Computed values

formula & symmetry & system & functional & isotropic ¹⁴N hyperfine coupling a [MHz] & axial ¹⁴N hyperfine coupling b (A∥ = a + 2b) [MHz] & quadrupole coupling eQVzz/h of ¹⁴N [MHz] & net spin on the atom (in its Voronoi cell) [electrons] \\
\hline
β-Si3N4 & P63/m & interstitial Si, charge -3, spin 1/2, about C3h symmetry, nucleus: N with 3 Si at 1.73 to 1.82 Å, 2.73 Å from the atom with the most spin, mean of 3 alike & DD-PBE0 on HSE06 geometries & -0.29 & 0.26 & -2.45 & 0.006 \\